Simulation summary

Crystal; Space group; Case; Theory; ΔE vs. the undeformed cell [meV/atom]; ⟨σ_∥⟩ (tension positive) [GPa]
Y3Sc3RhPbSi; P-6; -2.4% biaxial strain in the (0001) plane; PET-MAD-S 1.6 (machine-learned potential); 8.473; -2.375
AgZnNbO4; No. 82; (001)-plane biaxial strain: +1.5%; SG4; 0.582; 0.478